DFT results

NSc3Zn3 (No. 227) by r2SCAN → superconducting transition temperature for μ* = 0.10 0.00 K, superconducting transition temperature for μ* = 0.16 0.00 K